Calculated properties

## amorphous InGaZnO₄ quenched at 270 K/ps, O atom (neighbours Ga at 1.83 Å (which has 4 O), Ga at 1.86 Å (3 O), Zn at 1.97 Å (4 O); 3.02 Å from the defect) at an O vacancy (charge 0; the missing O was bonded to 1 In, 1 Ga and 1 Zn; nearest metals Zn at 1.3 Å, Ga at 2.0 Å, In at 2.4 Å, Ga at 3.2 Å and Ga at 3.5 Å)
r2SCAN with half a core hole results
remark: such values missed their lab check; a learned potential made the glass
O K-edge absorption onset shift relative to the same atom without the defect: -0.81 eV
O K-edge XANES centroid shift (same atom, with defect minus without): 0.03 eV